Computed values

- Sc3Ir2Cd3 (P-62m): MS-B86bl volume 19.6 Å³/atom
- In6AlSb7 (R3m), -0.75% uniaxial strain along [1-100]: r2SCAN energy relative to the unstrained cell 0.393 meV/atom, uniaxial stress, positive in tension -0.478 GPa